Computed values

With GGA-PBEsol, we obtain for YTlGeBr6 (space group P312) a lowest zone-centre optic mode frequency (negative when imaginary) of 19.92 cm⁻¹, a mean high-frequency relative permittivity of 4.414, an orientationally averaged refractive index in the long-wavelength limit of 2.101 and a linear birefringence (e-ray index minus o-ray index) of -0.113. With HSE06+BSE, we obtain for CsLiSnCl6 (space group P312) a lowest direct exciton binding energy of 2.241 eV and an EX (lowest bright state) of 2.857 eV.